The reaction SiH4 → SiH3* + H* on dehydrated surface of amorphous SiO2 bearing strained, exposed Si centers and 1.4 free OH groups per square nanometer (1.45 nm² supercell, gas pressure 10 Pa) was studied in transition-state theory on optB88-vdW//r2SCAN+rVV10 (remark: r2SCAN+rVV10 missed its lab check on sticking probabilities; one patch of a glass that a learned potential made; the product can fall back, so it assumes a further step that takes 1 s; the slab has a lower form; with estimated vibrations), where its log10 of the net rate per site in s⁻¹ at 150 °C, ignoring competing reactions equals 0.0, its log10 of the net rate per site in s⁻¹ at 250 °C, ignoring competing reactions equals 0.2, its log10 of the net rate per site in s⁻¹ at 350 °C, ignoring competing reactions equals -0.5 and its log10 of the net rate per site in s⁻¹ at 450 °C, ignoring competing reactions equals -1.9. The reaction Mo(cht)(CO)3 → Mo(cht)(CO)2* + CO (Mo(cht)(CO)3 = tricarbonyl(cycloheptatriene)molybdenum) at a full inhibitor layer of acetylacetone (enol) (bound by Hacac + OH* → C5H7O2* + H2O; 3.6 per nm²), less one molecule per cell, on OH-terminated amorphous Al2O3 (7.2 OH nm⁻²) (1.11 nm² supercell, gas pressure 10 Pa) was studied in transition-state theory on HSE06-D3(BJ)//r2SCAN+rVV10 (remark: not checked against measurements; a lower path may exist; an unconfirmed saddle; one patch of a glass that a learned potential made; the slab has a lower form; with estimated vibrations), where its log10 of the net rate per site in s⁻¹ at 150 °C, ignoring competing reactions equals -29.1, its log10 of the net rate per site in s⁻¹ at 250 °C, ignoring competing reactions equals -24.0 and its log10 of the net rate per site in s⁻¹ at 350 °C, ignoring competing reactions equals -20.5. The reaction [C2H5O]* + Ru(EtCp)2 → EtCp* + [C2H5O]Ru(EtCp) (Ru(EtCp)2 = bis(ethylcyclopentadienyl)ruthenium) at a full inhibitor layer of ethanol (bound by EtOH → C2H5O* + ½ H2; 6.7 per nm²), less one molecule per cell, on bare TiN(100) (1.78 nm² cell, gas at 10 Pa) was studied in transition-state theory on optB88-vdW//r2SCAN+rVV10 (remark: not checked against measurements; a lower path may exist; from a constrained structure, not a true saddle; its electronic state is in doubt; the final products' energy is unknown; with estimated vibrations), where its log10 of the net rate per site in s⁻¹ at 150 °C, ignoring competing reactions equals -62.3, its log10 of the net rate per site in s⁻¹ at 250 °C, ignoring competing reactions equals -50.6 and its log10 of the net rate per site in s⁻¹ at 350 °C, ignoring competing reactions equals -42.6. The reaction C4H9S* → C4H9* + S* at a full inhibitor layer of butanethiol (bound by BuSH → C4H9S* + ½ H2; 6.1 per nm²) on pristine Cu(111) (surface cell area 1.48 nm²) was studied in transition-state theory on r2SCAN+rVV10 (remark: this method missed its lab check on layers' densities and losses; the product can fall back, so it assumes a further step that takes 1 s; the products may lie far above their lowest places), where its log10 of the net rate per site in s⁻¹ at 150 °C, ignoring competing reactions equals -16.6, its log10 of the net rate per site in s⁻¹ at 250 °C, ignoring competing reactions equals -13.4, its log10 of the net rate per site in s⁻¹ at 350 °C, ignoring competing reactions equals -11.3 and its log10 of the net rate per site in s⁻¹ at 450 °C, ignoring competing reactions equals -9.7. Within transition-state theory on HSE06-D3(BJ)//r2SCAN+rVV10, the reaction [C2H3O2]* + Ru(EtCp)2 → EtCp* + [C2H3O2]Ru(EtCp)* (Ru(EtCp)2 = bis(ethylcyclopentadienyl)ruthenium) at a full inhibitor layer of acetic acid (bound by AcOH + OH* → C2H3O2* + H2O; 6.7 per nm²), less one molecule per cell, on amorphous HfO2 with 6.7 OH per nm² (1.19 nm² cell, gas at 10 Pa) (remark: not checked against measurements; from a constrained structure, not a true saddle; one patch of a glass that a learned potential made; the final products' energy is unknown; with estimated vibrations) is found to have a log10 of the net rate per site in s⁻¹ at 150 °C, ignoring competing reactions of -52.3, a log10 of the net rate per site in s⁻¹ at 250 °C, ignoring competing reactions of -42.7 and a log10 of the net rate per site in s⁻¹ at 350 °C, ignoring competing reactions of -36.1. Within transition-state theory on rev-vdW-DF2//r2SCAN+rVV10, the reaction HfCl4 → HfCl3* + Cl* at a full inhibitor layer of 1,2,4-triazole (bound by triazole → C2H3N3*; 2.7 per nm²), less one molecule per cell, on pristine W(110) (1.48 nm² supercell, gas pressure 10 Pa) (remark: not checked against measurements; an unconfirmed saddle; the product can fall back, so it assumes a further step that takes 1 s; with estimated vibrations) is found to have a log10 of the net rate per site in s⁻¹ at 150 °C, ignoring competing reactions of -1.7, a log10 of the net rate per site in s⁻¹ at 250 °C, ignoring competing reactions of -1.3 and a log10 of the net rate per site in s⁻¹ at 350 °C, ignoring competing reactions of -1.0. Within transition-state theory on r2SCAN+rVV10, the reaction O-H* + MoCl5 → O-MoCl4* + HCl at a full inhibitor layer of butanethiol (bound by BuSH + OH* → C4H9S* + H2O; 2.7 per nm²), less one molecule per cell, on OH-terminated amorphous TiO2 (4.1 OH nm⁻²) (1.46 nm² supercell, gas pressure 10 Pa) (remark: not checked against measurements; from a constrained structure, not a true saddle; one patch of a glass that a learned potential made; other bonds change too; the separated products may be too high; the true top may be higher; with estimated vibrations) is found to have a log10 of the net rate per site in s⁻¹ at 250 °C, ignoring competing reactions of -0.7, a log10 of the net rate per site in s⁻¹ at 400 °C, ignoring competing reactions of 0.8 and a log10 of the net rate per site in s⁻¹ at 550 °C, ignoring competing reactions of 0.4. Within transition-state theory on optB88-vdW//r2SCAN+rVV10, the reaction [C4H10O3P]H* + Ru(EtCp)2 → [C4H10O3P]Ru(EtCp)* + EtCpH (Ru(EtCp)2 = bis(ethylcyclopentadienyl)ruthenium) at a full inhibitor layer of butylphosphonic acid (bound by BuPO3H2 → PC4H10O3* + ½ H2; 5.7 per nm²) on pristine Ru(0001) (1.57 nm² supercell, gas pressure 10 Pa) (remark: not checked against measurements; from a constrained structure, not a true saddle; the final products' energy is unknown; the reference layer relaxed to a lower form; with estimated vibrations) is found to have a log10 of the net rate per site in s⁻¹ at 150 °C, ignoring competing reactions of -78.2, a log10 of the net rate per site in s⁻¹ at 250 °C, ignoring competing reactions of -63.6 and a log10 of the net rate per site in s⁻¹ at 350 °C, ignoring competing reactions of -53.6. Within transition-state theory on HSE06-D3(BJ)//r2SCAN+rVV10, the reaction [C6H6N]* + MoCl5 → Cl* + [C6H6N]MoCl4 at a full inhibitor layer of aniline (bound by aniline + OH* → C6H6N* + H2O; 2.7 per nm²) on amorphous MoO3, OH coverage 4.1 nm⁻² (native MoOx model) (1.46 nm² supercell, gas pressure 10 Pa) (remark: not checked against measurements; a structure isn't fully relaxed; from a constrained structure, not a true saddle; one patch of a glass that a learned potential made; with estimated vibrations) is found to have a log10 of the net rate per site in s⁻¹ at 250 °C, ignoring competing reactions of -11.6, a log10 of the net rate per site in s⁻¹ at 400 °C, ignoring competing reactions of -9.1 and a log10 of the net rate per site in s⁻¹ at 550 °C, ignoring competing reactions of -7.5. Within transition-state theory on optB88-vdW//r2SCAN+rVV10, the reaction NMe3 → C3H8N* + H* (by C-H scission; NMe3 = trimethylamine) on pristine Mo(110) (1.12 nm² supercell, gas pressure 10 Pa) (remark: r2SCAN+rVV10 missed its lab check on sticking probabilities; assumes that the H is carried off) is found to have a log10 of the net rate per site in s⁻¹ at 150 °C, ignoring competing reactions of 4.5, a log10 of the net rate per site in s⁻¹ at 250 °C, ignoring competing reactions of 4.5, a log10 of the net rate per site in s⁻¹ at 350 °C, ignoring competing reactions of 4.4 and a log10 of the net rate per site in s⁻¹ at 450 °C, ignoring competing reactions of 4.1. Within transition-state theory on ωB97M-V//r2SCAN+rVV10, the reaction [C2H3O2]* + Ru(EtCp)2 → EtCp* + [C2H3O2]Ru(EtCp) (Ru(EtCp)2 = bis(ethylcyclopentadienyl)ruthenium) at a full inhibitor layer of acetic acid (bound by AcOH + NH2* → C2H3O2* + NH3; 4.3 per nm²), less one molecule per cell, on amorphous Si3N4 with 4.3 NH2 and 4.3 NH per nm² (1.16 nm² cell, gas at 10 Pa) (remark: not checked against measurements; from a constrained structure, not a true saddle; its edge-sharing tetrahedra may be unusually reactive; one patch of a glass that a learned potential made; the final products' energy is unknown; the slab has a lower form; with estimated vibrations) is found to have a log10 of the net rate per site in s⁻¹ at 150 °C, ignoring competing reactions of -54.4, a log10 of the net rate per site in s⁻¹ at 250 °C, ignoring competing reactions of -44.3 and a log10 of the net rate per site in s⁻¹ at 350 °C, ignoring competing reactions of -37.4. Within transition-state theory on r2SCAN+rVV10, the reaction Si-H* + MoOCl4 → Si-Cl* + MoHOCl3 on (0001) face of 4H-SiC with a single hydrogen atom on every outermost silicon (0.98 nm² supercell, gas pressure 10 Pa) (remark: this method missed its lab check on sticking probabilities; an electron probably moves on adsorption; on the hexagonally stacked one of this polytype's two terraces; with estimated vibrations) is found to have a log10 of the net rate per site in s⁻¹ at 150 °C, ignoring competing reactions of -18.5, a log10 of the net rate per site in s⁻¹ at 250 °C, ignoring competing reactions of -15.1, a log10 of the net rate per site in s⁻¹ at 350 °C, ignoring competing reactions of -12.7 and a log10 of the net rate per site in s⁻¹ at 450 °C, ignoring competing reactions of -11.0. Within transition-state theory on optB88-vdW//r2SCAN+rVV10, the reaction O-H* + Ru(tmm)(CO)3 → O-Ru(CO)3(tmm·H)* (Ru(tmm)(CO)3 = tricarbonyl(trimethylenemethane)ruthenium) at a full inhibitor layer of acetylacetone (enol) (bound by Hacac + OH* → C5H7O2* + H2O; 3.0 per nm²), less one molecule per cell, on hydroxylated monoclinic ZrO2(-111), with 4.5 bridging OH per nm² (1.33 nm² cell, gas at 10 Pa) (remark: not checked against measurements; the product can fall back, so it assumes a further step that takes 1 s; the reference layer relaxed to a lower form; with estimated vibrations) is found to have a log10 of the net rate per site in s⁻¹ at 150 °C, ignoring competing reactions of -13.9, a log10 of the net rate per site in s⁻¹ at 250 °C, ignoring competing reactions of -13.8 and a log10 of the net rate per site in s⁻¹ at 350 °C, ignoring competing reactions of -13.7. Within transition-state theory on HSE06-D3(BJ)//r2SCAN+rVV10, the reaction MoCl5 → MoCl4* + Cl* (with one of the surface's O pulled off it and onto the Mo in the product's settled form) on OH-terminated amorphous Ta2O5 (4.7 OH nm⁻²) (1.27 nm² supercell, gas pressure 10 Pa) (remark: r2SCAN+rVV10 missed its lab check on sticking probabilities; a higher saddle may lie on the way; an upper limit; includes a surface proton's move; no saddle was found; one patch of a glass that a learned potential made; other bonds change too; the slab has a lower form) is found to have a log10 of the net rate per site in s⁻¹ at 150 °C, ignoring competing reactions of 4.2, a log10 of the net rate per site in s⁻¹ at 250 °C, ignoring competing reactions of 4.1, a log10 of the net rate per site in s⁻¹ at 350 °C, ignoring competing reactions of 4.1 and a log10 of the net rate per site in s⁻¹ at 450 °C, ignoring competing reactions of 4.1. The reaction Si-H* + SiMe3(NMe2) → Si-SiMe3* + HNMe2 (SiMe3(NMe2) = (dimethylamino)trimethylsilane) on Si(100)-(2×1):OH,H (one pair per dimer, OH confined to one side of the dimer row) (1.18 nm² supercell, gas pressure 10 Pa) was studied in transition-state theory on optB88-vdW//r2SCAN+rVV10 (remark: r2SCAN+rVV10 missed its lab check on sticking probabilities; with estimated vibrations), where its log10 of the net rate per site in s⁻¹ at 150 °C, ignoring competing reactions equals -10.9, its log10 of the net rate per site in s⁻¹ at 250 °C, ignoring competing reactions equals -9.3, its log10 of the net rate per site in s⁻¹ at 350 °C, ignoring competing reactions equals -8.2 and its log10 of the net rate per site in s⁻¹ at 450 °C, ignoring competing reactions equals -7.4. The reaction N-H* + Ru(C6H6)(chd) → N-Ru(chd)(C6H6·H)* (Ru(C6H6)(chd) = (benzene)(1,3-cyclohexadiene)ruthenium) on AlN(0001), with NH2 on three in four of the top Al atoms and NH3 on the rest (1.00 nm² cell, gas at 10 Pa) was studied in transition-state theory on HSE06-D3(BJ)//r2SCAN+rVV10 (remark: r2SCAN+rVV10 missed its lab check on sticking probabilities; a higher saddle may lie on the way; a lower path may exist; the polar slab has an unscreened field; the product can fall back, so it assumes a further step that takes 1 s; with estimated vibrations), where its log10 of the net rate per site in s⁻¹ at 150 °C, ignoring competing reactions equals -41.2, its log10 of the net rate per site in s⁻¹ at 250 °C, ignoring competing reactions equals -36.2, its log10 of the net rate per site in s⁻¹ at 350 °C, ignoring competing reactions equals -32.8 and its log10 of the net rate per site in s⁻¹ at 450 °C, ignoring competing reactions equals -30.3. Within transition-state theory on optB88-vdW//r2SCAN+rVV10, the reaction [C2H5O]* + Ru(EtCp)2 → EtCp* + [C2H5O]Ru(EtCp) (Ru(EtCp)2 = bis(ethylcyclopentadienyl)ruthenium) at a full inhibitor layer of ethanol (bound by EtOH → C2H5O* + ½ H2; 5.4 per nm²) on pristine Co(0001) (1.47 nm² supercell, gas pressure 10 Pa) (remark: not checked against measurements; a higher saddle may lie on the way; an inhibitor lifts off the surface, over an unknown barrier; an unconfirmed saddle; with estimated vibrations) is found to have a log10 of the net rate per site in s⁻¹ at 150 °C, ignoring competing reactions of -30.7, a log10 of the net rate per site in s⁻¹ at 250 °C, ignoring competing reactions of -25.1 and a log10 of the net rate per site in s⁻¹ at 350 °C, ignoring competing reactions of -21.2.